Computed values

Task: estimate the r2SCAN meta-GGA result for a Cr_{Hg} center in stannite Cu₂HgSnTe₄ (1 in 4).
Answer: lattice constant a 6.233 Å, lattice constant c 12.35 Å, mean distance from the doped site to its 4 nearest neighbours 2.726 Å and change in volume per atom -0.977 %

Task: estimate the r2SCAN meta-GGA result for N3 Y1 Zn3 (space group P6₃/mmc).
Answer: lattice constant a 3.400 Å and lattice constant c 17.22 Å

Task: estimate the r2SCAN meta-GGA result for a Lu_{Sc} center in K1 Rb1 S4 Sc2 (space group P6̄m2) (1 in 8).
Answer: lattice constant a 3.851 Å, lattice constant c 14.87 Å, mean distance from the doped site to its 6 nearest neighbours 2.678 Å and change in volume per atom 0.958 %

Task: estimate the r2SCAN meta-GGA result for a Ni_{Pt} center in fluorite-type PtSn₂ (space group Fm3̄m) (1 in 8).
Answer: lattice constant a 6.455 Å, mean distance from the doped site to its 8 nearest neighbours 2.731 Å and change in volume per atom -1.321 %

Q: What does r2SCAN meta-GGA give for Nb2 O8 Sc1 Y1 (space group C2)?
A: The lattice constant a is 6.947 Å, the lattice constant b is 10.77 Å and the lattice constant c is 5.026 Å.

Task: estimate the r2SCAN meta-GGA result for a Ga_{Zn} center (site 3 of 5) in Mg1 O6 Zn5 (space group Pm) (1 in 10).
Answer: lattice constant a 5.587 Å, lattice constant b 3.237 Å, lattice constant c 7.904 Å, mean distance from the doped site to its 4 nearest neighbours 1.890 Å and change in volume per atom 0.984 %

Task: estimate the r2SCAN meta-GGA result for a P_{Sb} center (next to 1 Al and 3 In) in Al1 As1 In1 Sb1 (space group Pm) (1 in 6).
Answer: lattice constant a 7.439 Å, lattice constant b 4.301 Å, lattice constant c 10.51 Å, mean distance from the doped site to its 4 nearest neighbours 2.534 Å and change in volume per atom -2.705 %

Task: estimate the HSE06 hybrid DFT result for a 2D form of I6 Mg2 Sr1.
Answer: lattice constant a 4.343 Å, lattice constant b 23.01 Å and height between the outermost atoms 3.585 Å